{"compound": "KSbCl6", "space_group": "Fm-3m", "method": "r²SCAN+rVV10", "net magnetic moment μ [μB per atom]": 0.0}
{"compound": "double perovskite Pb₂MgTeO₆", "space_group": "R-3, No. 148", "method": "r²SCANh", "net magnetic moment μ [μB per atom]": 0.0}
{"compound": "Ca₆Ti₆GeF₄₀", "space_group": "P1, No. 1", "method": "r²SCAN+U", "net magnetic moment μ [μB per atom]": 0.0}
{"compound": "MnUF6", "space_group": "Fm-3m", "method": "r²SCAN+U", "net magnetic moment μ [μB per atom]": 0.9}